| compound | case | functional | remark | ΔE_seg (bulk Mo substitutional reference, negative = exothermic segregation) [eV] |
|---|---|---|---|---|
| copper at the Σ9 (114)[1-10] symmetric tilt grain boundary in bcc molybdenum | minimum-energy interstitial configuration, one solute per 0.84 nm² | DFT-r2SCAN | this method missed its lab check | -0.34 |